Simulation summary

Compound; Space group; Case; Functional; Result
Hg₂Pb₂SSe₃; P3m1, trigonal; -; DFT-r2SCAN; conduction-band effective mass 0.22 m₀
AuIn₂Ti₃; P4/mmm, tetragonal; +3% biaxial strain in the (001) plane; DFT-PBEsol; theoretical bandgap 0.00 eV
Cs2TaSBr5; I4mm; -; EV93; theoretical bandgap 2.15 eV
NiFeSb2O8; Cmmm; -; DFT (LDA); theoretical bandgap 0.00 eV